Computed values

## a free-standing (11-20) film of 10 cation layers cut from wurtzite (P63mc) ZnO, with 1 × (O replaced by NH) on each face per 29 Å² cell
r2SCAN+rVV10 results
remark: not checked against measurements
bulk-normalized polar displacement at the slab center (component along the bulk polarization): 100 %
magnitude of the in-plane cation off-centering relative to the anions at the slab center: 0.623 Å
abs. OOP polar displacement, cations vs. anions, film center: 0.001 Å

## polar o-phase (Pca21) Hf₀.₅Zr₀.₅O₂ (001) film with 12 layers of metal ions and vacuum on both sides, polar axis c, Hf and Zr in alternate planes, 1×2 cell, with 1 × (O²⁻ added on the positive face and O²⁻ taken off on the negative face) per 53 Å² cell
r2SCAN+rVV10 results
remark: not checked against measurements
bulk-normalized polar displacement at the slab center (component along the bulk polarization): 108 %
magnitude of the in-plane cation off-centering relative to the anions at the slab center: 0.003 Å
polar shift of the cation sublattice against the anion sublattice at the slab center, toward the positive face: 0.314 Å